Computed values

formula & symmetry & method & surface energy [J/m²] \\
\hline
rhombohedral Nb$_{7}$Rh$_{6}$(10$\bar{1}$7) surface & No. 166 & r²SCAN & 2.53 \\